{"formula": "triclinic Zn7Cd3Cl16", "sg": "No. 2", "xc": "r2SCAN+rVV10", "modulus of rigidity [GPa]": 10, "Young's modulus (Y) [GPa]": 26}